DFT results

Within HISS, a C dopant on an O site (C_{O}) in m-HfO₂ (O site with 3 Hf ligands, mean bond length 2.08 Å, net spin moment 1 μB when the charge is +5 and 0 μB when it is +4) (remark: it has rearranged away from the named sites; one charge is never the lowest (negative U)) is found to have a mass-weighted atomic displacement between the relaxed +5 and +4 charge states of 12.16 amu^½ Å and a ΔR_max between charge states +5 and +4 of 2.40 Å.